Calculated properties

When arsenic at the sulfur position (AsS) in ScAgP$_2$S$_6$ [P$\bar{3}$1c] is calculated with r2SCAN+rVV10 with HSE06 band edges, the ZPL energy for electron capture by the 0 charge state is 1.56 eV, the structural relaxation energy after a defect of charge 0 captures an electron is 0.36 eV, the average phonon energy for electron capture in charge state 0 is 34 meV, the lower limit of the Huang-Rhys parameter for electron capture at q = 0 is 10.6, the classical electron capture barrier for charge state 0 is 1.02 eV and the peak emission energy E$_{em}$ for electron capture at charge 0 (if radiative) is 1.21 eV.
We ran r2SCAN+rVV10 on a self-trapped hole in palladium selenite [C2/m] (remark: no self-trapped carrier was found) and found that its trapping energy E$_{trap}$ is 0.00 eV.
When a (110) slab of Zn$_3$Zr$_3$C [Fd$\bar{3}$m] (terminated by half a plane of ZnC over 2 Zr) is calculated with r²SCAN, the surface energy γ is 1.98 J/m².
We ran DD-RSH-CAM on O on N's site in Ba2CaC6O6N6 [R-3] and found that its ε(-1/+1) − E$_v$ is 5.55 eV and its E$_c$ − ε(-1/+1) is 2.26 eV.
We ran r2SCAN+U on a (10$\bar{1}$2) slab of MnMgCaF$_6$ [P$\bar{3}$1c] (terminated by F over F and F) and found that its outward relaxation of surface F atoms relative to the slab center is -0.06 angstrom.
We ran r²SCAN on the (001) surface of La2MgPtO6 [P21/c] (ending in half a plane of La2O2 over 2 O) and found that its outward relaxation of surface O atoms relative to the slab center is 0.03 angstrom and its outward relaxation of surface La atoms relative to the slab center is -0.37 angstrom.
We ran HSE06 on a (01$\bar{1}$2) slab of Ga$_7$Te$_{10}$ [R32] (terminated by 2 Te over 2 Ga, from the bulk band edges) and found that its ionisation energy is 5.55 eV.
When a (01$\bar{1}$2) slab of delafossite copper scandium oxide [R$\bar{3}$m] (terminated by O over CuSc) is calculated with r²SCAN, the surface energy γ is 0.86 J/m².
When a (10$\bar{1}$0) slab of Bi$_2$PdZr$_6$ [P$\bar{6}$2m] (terminated by Zr over Bi) is calculated with r²SCAN, the surface energy γ is 1.44 J/m².
When a tin-on-barium antisite defect (SnBa) in SnBa$_5$Te$_6$ [C2/m] (4g (0, 0.33, 0), in the defect's most favourable growth limit) is calculated with r2SCAN+rVV10 with HSE06 band edges (remark: further charges may be stable), the defect formation energy E^f for a mid-gap Fermi level is 0.15 eV.
We ran r2SCAN with HSE06 band edges on a gallium vacancy (VGa) in Al$_3$GaN$_4$ [Cm] (at the chemical potential limit most favorable to the defect) and found that its defect formation energy E^f for a mid-gap Fermi level is 6.68 eV.
We ran r2SCAN+rVV10 on the (021) surface of NbNiTe5 [Cmcm] (ending in Te over Nb (out of NbTe) and Te) and found that its electron work function is 4.82 eV.
When the calcium self-interstitial ($\mathrm{Ca_{i}}$) in Sc$_2$CaS$_4$ [Pnma] is calculated with r2SCAN with HSE06 band edges (remark: further charges may be stable), the ε(+1/+2) − E$_v$ is 2.17 eV, the E$_c$ − ε(+1/+2) is 0.10 eV, the ε(0/+1) − E$_v$ is 2.24 eV and the E$_c$ − ε(0/+1) is 0.02 eV.
When S on O's site in MoO3 [Pna21] (site 4a at 0.2 0.29 0.46) is calculated with r2SCAN with HSE06 band edges (remark: further charges may be stable), the full width at half maximum of the emission band at room temperature for hole capture at charge +1 is 0.43 eV.
We ran r²SCAN on a (103) slab of scandium(III) selenide [Fddd] (terminated by Sc$_2$Se$_3$ over Sc$_2$Se$_3$) and found that its computed surface bandgap E$_g$ is 0.98 eV.
When a (10$\bar{1}$0) slab of AlScCO [P6$_3$mc] (terminated by half a plane of Al$_2$O$_2$ over ScC) is calculated with r²SCAN, the direction-averaged surface stress (tensile positive) is 1.4 N/m.